Computed values

titanium nitride (space group No. 225), type A step edge (close-packed, square-microfaceted) on the nitrogen-terminated (111) face, 1 ML high, unreconstructed; r2SCAN+rVV10 on rescaled PBEsol geometries (remark: not checked against measurements; run without spin, though a magnetic state lies lower; the unreconstructed terrace may be unstable against steps; a single point with large forces left, so relaxing it would change the energy; fitted to a few narrow terraces); prefactor A of the repulsive energy per unit length A/w² between steps a distance w apart: 2052 meV Å